| formula | space group | system | functional | result |
|---|---|---|---|---|
| rhombohedral BaRhPt₂Ga₄ | R3̄m, No. 166 | - | r2SCAN+SOC | DOS near E_F (about ±0.4 eV) 0.390 states/eV per atom |
| LuScMn4C4 | F222 | - | SOGGA11 | DOS near E_F (about ±0.4 eV) 0.788 states/eV per atom |
| monoclinic Zr₂Sn₃S₅Se₅ | Cm, No. 8 | sheet, layer count 1 | LDA | ionization potential (IP) 6.25 eV |
| monoclinic FeSbSe (010) | P2₁/c, No. 14 | 12.1 Å thin film | HISS | conduction band minimum below the vacuum level 4.38 eV |